Simulation summary

BSi2P in I-42d (+2.4% strain along [100], no Poisson relaxation) was studied in LDA, where its energy relative to the unstrained cell equals 5.951 meV/atom and its uniaxial stress, positive in tension equals 5.346 GPa.